First-principles data

[r2SCAN] Ca2MgRhO6 in C2/m: elastic tensor component C44 = 58.3 GPa, elastic tensor component C55 = 82.3 GPa, elastic tensor component C66 = 44.1 GPa, elastic tensor component C15 = -4.1 GPa, elastic tensor component C25 = -16.5 GPa, elastic tensor component C35 = -20.4 GPa
[r2SCAN+rVV10] CsUTe2 in P63/mmc: E_above_hull = 0.0 meV per atom, energy of cohesion = 4.21 eV atom⁻¹, density = 6.29 g/cc
[r2SCAN] MoRh in P4/mmm: reflectance at a wavelength of 450 nm = 67 %, reflectance at a wavelength of 550 nm = 67 %, reflectance at a wavelength of 633 nm = 67 %, reflectance at a wavelength of 650 nm = 67 %
[r2SCAN+U shifted to the HSE06 gap] KVOF3 in Pnma: long-wavelength index of refraction = 1.57, electronic contribution to the dielectric constant = 2.48, refractive index n (λ = 589 nm) = 1.59, optical anisotropy Δn in the long-wavelength limit = 0.241, Δn(589 nm) = 0.258, Abbe number = 48
[r2SCAN] Nb13In2 in P-1: Vzz(In) = 7.06 ×10²¹ V/m², In quadrupolar asymmetry parameter ηQ = 0.25, abs(CQ) for In = 132 MHz, highest In NQR frequency = 21.8 MHz
[r2SCAN] EuGaTeO6 in P312: computed Eg (direct) = 0.63 eV, computed fundamental gap including spin–orbit effects = 0.53 eV
[r2SCAN] Pd3VS4 in P-43m: free-carrier plasma frequency = 2.62 eV, r.m.s. Fermi speed = 2.05 ×10⁵ m/s, bulk resistivity × electron mean free path = 18.2 ×10⁻¹⁶ Ω m²
[r2SCAN+rVV10 shifted to the HSE06 gap] C8H7N3O in P21/c: RI at 589 nm (along b) = 1.59, refractive index at 589 nm in a direction 5° from the a axis = 1.87, n (λ = 589 nm, E nearly ⊥ ab) = 2.12
[r2SCAN] PbZnP2O7 in P21/c: effective mass of holes in the b direction = 1.5 m₀, hole effective mass at 25° from the a axis = 11 m₀, hole mass 25° off [101] = 16 m₀
[r2SCAN+U] CrP4O12 in C2/c: Js = 0.11 T, electron spin polarisation at εF = 100 %
[r2SCAN] Mn4Co3Ni in P4/mmm: density of states at the Fermi level = 0.64 per eV per atom
[r2SCAN] Mg3RhIn in C2/m: mean atomic volume = 20.3 Å³ per atom
[r2SCAN+rVV10] MnSb4S7 in C2/m: K/G = 1.67, longitudinal wave velocity = 3.67 km/s, transverse sound velocity = 2.12 km/s, Debye sound velocity vD = 2.35 km/s, Debye temperature = 244 K, minimum phonon thermal conductivity = 0.53 W/mK
[r2SCAN] Sc2Ag4Zn3 in Fmmm (remark: elastically unstable): density = 7.79 g/cc
[r2SCAN+rVV10] Ba7Bi3O2 in I4/mmm: CIE 1976 lightness = 64, CIELAB red-green coordinate a* = -5, b* coordinate in CIELAB colour space = 0.00, C* (CIELAB color) = 5
[r2SCAN+rVV10] Rb2Tb2PuS6 in C2/m: effective mass of holes in the b direction = 1.4 m₀, hole effective mass along the a axis = 1.7 m₀, hole effective mass perpendicular to the ab plane = 14 m₀